First-principles data

crystal  symmetry  theory  result
Ag3 Ge1 O4  P-43n, cubic  DFT (r2SCAN)  density 6.98 g/cm^3; energy relative to competing phases 21 meV atom⁻¹; energy of cohesion 3.74 eV atom⁻¹; D(EF) 0.34 per eV per atom
Ir1 Mo4 O12 Sc1  Cmm2, orthorhombic  r2SCAN+U  density 6.57 g/cm^3; D(EF) 0.068 per eV per atom
Cu2 Zn1 Zr1  Fm-3m, cubic  DFT (r2SCAN)  density 8.06 g/cm^3; energy relative to competing phases -3 meV atom⁻¹; energy of cohesion 3.99 eV atom⁻¹; D(EF) 0.31 per eV per atom
Au1 Hg2  P63/mmc, hexagonal  r2SCAN+rVV10  density 15.74 g/cm^3; energy relative to competing phases 101 meV atom⁻¹; energy of cohesion 1.68 eV atom⁻¹; D(EF) 0.29 per eV per atom
Fe1 Ni15 Zn4  P-1, triclinic  DFT (r2SCAN)  density 8.96 g/cm^3; energy relative to competing phases 92 meV atom⁻¹; energy of cohesion 4.05 eV atom⁻¹; D(EF) 0.96 per eV per atom
Fe6 Ga6 Hf1  Immm, orthorhombic  DFT (r2SCAN)  density 8.60 g/cm^3; energy relative to competing phases -34 meV atom⁻¹; energy of cohesion 4.20 eV atom⁻¹; D(EF) 0.37 per eV per atom
Ge2 K1 Li1 S6 Y2  P21/m, monoclinic  r2SCAN+rVV10  density 3.38 g/cm^3; energy relative to competing phases 73 meV atom⁻¹; energy of cohesion 4.65 eV atom⁻¹
Al3SbBr6  P21  DFT (r2SCAN)  density 3.24 g/cm^3; energy relative to competing phases 35 meV atom⁻¹; energy of cohesion 3.15 eV atom⁻¹
Li2 Se2 Zn1  P42/nmc, tetragonal  r2SCAN+rVV10  density 4.01 g/cm^3; energy relative to competing phases 95 meV atom⁻¹; energy of cohesion 3.15 eV atom⁻¹
Cs1 N3 O3 Zr4  P21/m, monoclinic  DFT (r2SCAN)  density 5.42 g/cm^3; energy relative to competing phases 86 meV atom⁻¹; energy of cohesion 6.62 eV atom⁻¹; D(EF) 0.20 per eV per atom
Cu6 O8 Pd1  Immm, orthorhombic  DFT (r2SCAN)  density 6.01 g/cm^3; energy relative to competing phases 29 meV atom⁻¹; energy of cohesion 4.03 eV atom⁻¹; D(EF) 0.26 per eV per atom
Cs1 N30 Y30  Fmmm, orthorhombic  DFT-PBEsol  density 5.34 g/cm^3; energy relative to competing phases 73 meV atom⁻¹; D(EF) 0.07 per eV per atom
ZnTiN2  P3m1  DFT (r2SCAN)  density 5.54 g/cm^3; energy relative to competing phases 44 meV atom⁻¹; energy of cohesion 4.95 eV atom⁻¹
B4 N2 O3  P31m, trigonal  DFT (r2SCAN)  density 2.20 g/cm^3; energy relative to competing phases 24 meV atom⁻¹; energy of cohesion 6.73 eV atom⁻¹
Cr1 Ga1 O6 Sr2  Fm-3m, cubic  r2SCAN+U  density 5.79 g/cm^3; energy relative to competing phases 103 meV atom⁻¹
Pd3 Pt2 Y1  P6/mmm, hexagonal  DFT (r2SCAN)  density 12.39 g/cm^3; energy relative to competing phases 72 meV atom⁻¹; energy of cohesion 5.22 eV atom⁻¹; D(EF) 0.79 per eV per atom